Simulation summary

According to ωB97M-V//ωB97X-D3(BJ), Ru(C$_6$H$_6$)(C$_4$H$_6$)⁺ → C$_6$H$_6$⁺ + Ru(C$_4$H$_6$) (gas phase) (ligand: butadiene) (remark: not checked against measurements) has a dissociation energy at 0 K of 5.77 eV.

According to ωB97M-V//ωB97X-D3(BJ), the breakup of the free negative ion PdO(OH)⁻ into Pd(OH) and O⁻ fragments (remark: not checked against measurements; unsure, as CCSD(T) disagrees) has a dissociation energy at 0 K of 3.73 eV.

According to ωB97M-V//ωB97X-D3(BJ), the gas-phase dissociation RuMe⁻ → Ru + CH3⁻ (remark: not checked against measurements; spin-contaminated; an atom's spin-orbit lowering may be too small) has a dissociation energy at 0 K of 2.99 eV.

At the ωB97M-V//ωB97X-D3(BJ) level, removal of one neutral bromine atom from CrOBr$_2$⁺ in vacuum to leave CrOBr⁺ (remark: not checked against measurements; spin-contaminated; a ground state's spin is unsure) shows a dissociation energy at 0 K of 1.68 eV.